First-principles data

Within RPBE//r2SCAN+rVV10, the reaction Ga(NMe2)* + F* + HNMe2(g) → Ga(NMe2)2* + HF(g) at a top Ga atom (originally bonded to 3 F and 2 O) on fluorinated β-Ga2O3(010), with 11.6 F per nm² (1.37 nm² cell) (remark: not checked against measurements; a state may be metastable; the surface is metastable, as it has a lower form) is found to have a reaction energy of the ligand's uptake of 1.12 eV.
H at an interstitial site in amorphous In-Ga-Zn oxide (In:Ga:Zn = 3:2:1 at. ratio) (one H–Ga bond (1.57 Å) and one H–Zn bond (1.82 Å), first O neighbour of H at 2.29 Å, defect in the -1 charge state) was studied in DFT-r2SCAN (remark: a learned potential made the glass; this method's wavenumbers just missed their lab check), where its highest harmonic wavenumber of H equals 1929 cm-1 and its Bader charge of H equals -0.41 e.
A surface Mo atom (bonded to O and 10 Mo, and to C and Ru of the adsorbate; 1.2 Å below the adsorbate-free surface's top heavy atom; one of 2 alike) beside reacted tricarbonyl(2,3-dimethylbutadiene)ruthenium (split into C8H10O2Ru (on Mo and O) and CO (on Mo)) on half-monolayer (2×1) phase of O in triply coordinated sites on Mo(110) (adsorbed at an areal density of 0.89/nm²) was studied in r2SCAN+rVV10 (remark: other products may be lower), where its bond length Mo-O equals 2.20 Å, its shortest bond length Mo-Mo equals 2.63 Å, its longest bond length Mo-Mo equals 3.18 Å, its bond length Mo-C (to the adsorbate) equals 2.05 Å and its bond length Mo-Ru (to the adsorbate) equals 2.66 Å.
Within harmonic transition-state theory on r2SCAN+rVV10//rev-vdW-DF2, the reaction SiBr2CH3* → SiBrCH3* + Br* on Si-terminated tetragonal MoSi2(112) (remark: the same calculation in rev-vdW-DF2 missed its lab check on barriers) is found to have a log10 of the forward rate constant in s⁻¹ (200 °C) of 6.4, a log10 of the forward rate constant in s⁻¹ (300 °C) of 7.5, a log10 of the forward rate constant in s⁻¹ (400 °C) of 8.2 and a log10 of the backward rate constant in s⁻¹ (300 °C, per site at unit coverages) of 3.9.
Within PBEsol (partly with r2SCAN force constants) + T-matrix, Ce on Al's site in α-Al2O3 [R-3c] (charge +1) (remark: not checked against measurements; the defect's scattering is probably a little low; a weak resonance can come from the cell's size) is found to have a resonant phonon-scattering frequency of 2.8 THz.
Within B3LYP-D4/C-PCM with no outer waters, aqueous [WO2(OH)2(H2O)2] (distorted octahedral, singlet) is found to have a O-H bond length of the most positive H of 0.972 Å, a zero-point energy of 213.3 kJ/mol and a coordination number of W of 6.
Within RPBE + defect scattering theory, Si-site Cl in Si2Ti [Cmcm] (Si site, Wyckoff 4c, nearest neighbor Si, dNN = 2.38 Å) (remark: not checked against measurements) is found to have a residual resistivity in the dilute limit (averaged over directions) of 17.0 μΩ cm per at.%.
Within rev-vdW-DF2, the band of the bend of OH bonded to Si (mixed with the Si-O stretch of OH bonded to Si; the lower in wavenumber of 2 such; one mode per cell) at the reacting site before the step O-H* + O-SiCl3* → (O)2SiCl2* + HCl (earlier: SiCl4 binds at O-H and loses Cl as HCl) on amorphous SiO2 surface model (OH coverage = 4.1 nm⁻²) (cell covering 1.5 square nanometres) (remark: not checked against measurements; one small patch, and a learned potential made the glass) is found to have an infrared intensity (per cell, field normal to the surface) of 130 km/mol.
Within ωB97M-V/SMD//B3LYP-D4, the aqueous reaction HF + H16Ge10O2 (SMILES [OH][Ge]1([OH])[GeH]2[GeH2][GeH]3[GeH2][GeH]([GeH2]2)[GeH2][GeH]1[GeH2]3) → H17FGe10O2 (SMILES [OH][Ge]([OH])([F])[GeH]1[GeH2][GeH]2[GeH2][GeH2][GeH2][GeH]([GeH2]2)[GeH2]1) (un-ionized molecules at 1 M in pure water, without explicit solvation) (remark: checked against only a few measurements; the continuum hydrates HF too weakly) is found to have a Gibbs energy of reaction at 25 °C of -12.5 kJ/mol and an electronic energy of reaction of -46.9 kJ/mol.
Within DFT-HSE06, a B interstitial in 4H-CSi (minimum-energy configuration at every charge state) (remark: not checked against measurements) is found to have a change in formation energy at a hydrostatic volume change of -1.5% (charge +2, Fermi level at the valence band top) of 58 meV, a change in formation energy at a hydrostatic volume change of +1.5% (charge +2, Fermi level at the valence band top) of -57 meV, a change in formation energy at -2% biaxial strain in the (001) plane (charge +2, Fermi level at the valence band top) of 123 meV, a change in formation energy at +2% biaxial strain in the (001) plane (charge +2, Fermi level at the valence band top) of 194 meV, a change in formation energy at -1% strain under uniaxial stress along [100] (charge +2, Fermi level at the valence band top) of 129 meV and a change in formation energy at +1% strain under uniaxial stress along [100] (charge +2, Fermi level at the valence band top) of 76 meV.
Within r2SCAN ΔSCF, a Ga atom (with a share of the trapped electrons; neighbours O at 1.87, 1.88 and 1.95 Å; nearest metal Zn at 2.72 Å; 1.56 Å from the defect) at an O vacancy (charge 0; the missing O was bonded to 1 Ga and 2 Zn; nearest metals Ga at 1.6 Å, Zn at 1.7 Å, Zn at 1.8 Å, In at 3.0 Å and Ga at 3.4 Å) in a-In–Ga–Zn–O with cation ratio In:Ga:Zn = 5:1:3 (remark: not checked against measurements; a learned potential made the glass) is found to have a core-level Ga 2p binding-energy shift (relative to its element's mean in the defect-free film) of -0.01 eV.
the gas-phase dissociative electron attachment e⁻ + SnF4(NMe3) → SnF4⁻ + NMe3 was studied in r2SCAN-D4//ωB97X-D3(BJ) (remark: not checked against measurements), where its thermochemical threshold energy at 0 K equals -1.04 eV.
Within B3LYP-D4/C-PCM, the breaking of the silicon–silicon bond in SiH2(OH)-Si(GeH3)3 (a molecular model of SiGe) by the F⁻ ion in water (1 M etchant, 3 more waters treated explicitly, associative channel) (remark: this method missed its lab check) is found to have a Gibbs energy rise at 25 °C (between the two points that set ωB97M-V's barrier) of 55.5 kJ/mol.
Within r2SCAN on r2SCAN+rVV10 geometries, intact adsorbed CF2 on clean (111) surface of iridium (adsorbed at an areal density of 0.98/nm²) is found to have a work function with the adsorbate of 5.76 eV.
Within rev-vdW-DF2//r2SCAN+rVV10, pyrrole adsorbed on Si(100)-(2×1), with one H on each dimer atom (molecular adsorbate, areal density 0.85 nm⁻²) (remark: not checked against measurements) is found to have an adsorption energy (negative if bound) of -0.28 eV.
N2 on Rh(111) with 4.0 preadsorbed NH per nm² (1.01 nm² of surface per periodic cell) was studied in rev-vdW-DF2, where its shortest bond from adsorbate N to surface Rh equals 1.92 Å and its N-N bond length within the adsorbate equals 1.12 Å.
Within ωB97X-D3(BJ), gaseous CrI⁺ (quintet, cation of: chromium monoiodide) is found to have a Hirshfeld charge on the Cr atom of 0.83 e, a Hirshfeld charge on the I atom of 0.17 e, a Hirshfeld spin population on the Cr atom of 4.41 and a Hirshfeld spin population on the I atom of -0.41.
interstitial C at the coincidence interface of B20 CoSi(001) with Ru(0001) (A = 0.96 nm² per solute, coincidence lattice of 5:15 surface meshes, azimuthal rotation 11.6°, Ru strained by 2.5% and -1.4%) was studied in RPBE (remark: the same calculation in r2SCAN missed its lab check; an idealized interface, with no sites tried inside the Ru; the interface was relaxed in a higher electronic state; the host has moments that may be an artifact; the conductor would break within itself first), where its Rice-Wang change in the work of separation per solute atom (negative if embrittling) (solute on the CoSi fracture surface) equals 0.62 eV.
Within PBEsol ΔSCF on r2SCAN+rVV10 geometries, an O atom (bonded to O, and to Si and Co of the surface; one of 2 alike) of intact adsorbed O3 on bare CoSi2(111), ending in a Si-Co-Si trilayer (coverage 0.91 per nm²) (remark: its lab check passed, but had no case like this; at best metastable, as a reacted form is lower) is found to have a core-level O 1s binding energy (from the Fermi level, calibrated to one measured line) of 531.93 eV.
An O atom (bonded to 1 Ga and 2 Zn; 3.64 Å from the defect) at interstitial H (charge +1; as a hydroxyl; nearest metals Ga at 2.4 Å, In at 2.4 Å, In at 2.7 Å, Zn at 2.8 Å and Zn at 3.0 Å) in a-In–Ga–Zn–O with cation ratio In:Ga:Zn = 2:1:2 was studied in DFT-r2SCAN (remark: such values missed their lab check; a learned potential made the glass), where its quadrupole coupling C_Q of ¹⁷O equals 5.03 MHz and its field-gradient asymmetry η equals 0.36.
clean anatase TiO2(101) with adsorbed H2O2 (molecular adsorbate, areal density 0.86 nm⁻²) was studied in r2SCAN+rVV10, where its shortest bond from adsorbate O to surface Ti equals 2.25 Å, its shortest hydrogen bond (O-H···O, from the adsorbate's H to the acceptor) equals 1.79 Å, its largest change in O-H bond length on adsorption equals 0.020 Å and its largest change in O-O bond length on adsorption equals -0.008 Å.
Within transition-state theory on r2SCAN+rVV10, the reaction Hf(OtBu)4 → C16H35HfO4* + H* (by C-H scission; Hf(OtBu)4 = tetrakis(tert-butoxo)hafnium) at a full inhibitor layer of butanal (bound by butanal → C4H7O* + ½ H2; 4.0 per nm²) on bare tungsten(110) (1.48 nm² surface unit cell, gas-phase pressure of 10 Pa) (remark: not checked against measurements; with estimated vibrations) is found to have a Arrhenius activation energy of the reaction from the adsorbed state (250 °C) of 2.29 eV, a log10 of the prefactor of the reaction from the adsorbed state in s⁻¹ (250 °C) of 9.7, a log10 of the rate constant of the reaction from the adsorbed state in s⁻¹ (250 °C) of -12.3, a log10 of the reverse rate constant in s⁻¹ (250 °C) of 6.3 and a log10 of the reaction probability per collision (250 °C) of -26.7.
Within RPBE, Cu substituting for Ru at the Σ5 (310)[001] symmetric tilt grain boundary in CsCl-type RuAl (one solute atom per 0.84 nm²) (remark: not checked against measurements) is found to have a Rice-Wang change in the work of separation per solute atom (negative if embrittling) (solute at its most stable site on either fracture surface) of -0.66 eV.
an O vacancy near the interface of a-Al2O3 on In2O3(001) in the bixbyite (Ia-3) structure (5.2 Å into the amorphous Al2O3 from interface 1, total charge +2, reaction: H in the O vacancy + H on a nearby anion → the vacancy + H2) was studied in HISS (remark: one path at one site in one model; not checked against measurements), where its forward barrier equals 0.74 eV, its reverse barrier equals 0.40 eV and its reaction energy (final less initial state) equals 0.34 eV.